DFT results

LDA on r²SCAN+rVV10 geometries gives a free-standing (011) slab of polar orthorhombic (Pca21) Hf0.5Zr0.5O2 with 8 cation layers (P ∥ c, alternating Hf/Zr planes, 2 H2O(ads)/37 Å² on each face) (remark: not checked against measurements; it may have no barrier to the lower form; sensitive to the arrangement of H; only metastable) a vacuum level at the polarization's positive face minus that at its negative face of -1.98 eV.
HSE06 on r²SCAN+rVV10 geometries predicts that a free-standing (011) film of 8 cation layers cut from polar orthorhombic (Pca21) HfO2 (polar axis c, with 1 × (O replaced by NH) on each face per 37 Å² cell) (remark: not checked against measurements; it may have no barrier to the lower form; sensitive to the arrangement of H; only metastable) has a vacuum level at the polarization's positive face minus that at its negative face of -1.37 eV.